Calculated properties

Q: What does PET-OMat-S (machine-learned potential) give for InB4Sb5 (space group Cm)?
A: The shear modulus (Hill average) is 50.04 GPa and the Young's modulus (Hill average) is 123.2 GPa.